| formula | theory | remark | thermodynamic threshold (T = 0 K) [eV] |
|---|---|---|---|
| dissociation of an isolated SiH₂FBr molecule into SiH₂F and Br⁻ upon capture of a free electron | B2GP-PLYP-D3(BJ)//ωB97X-D3(BJ) | not checked against measurements | 0.84 |
| dissociative electron ionisation of an isolated ZnFBr molecule into ZnBr⁺, atomic fluorine and 2 outgoing electrons | r2SCAN-D4//ωB97X-D3(BJ) | not checked against measurements | 13.97 |
| the gas-phase dissociative ionization e⁻ + Sn(OMe)3 → Sn(OMe)2 + OCH3⁺ (rearranged) + 2 e⁻ | CCSD(T)//ωB97X-D3(BJ) | not checked against measurements | 8.37 |
| gas-phase dissociative ionization e⁻ + ZnCl2(NHMe2) → ZnCl(NHMe2)⁺ + Cl + 2 e⁻ | B2GP-PLYP-D3(BJ)//ωB97X-D3(BJ) | not checked against measurements | 10.42 |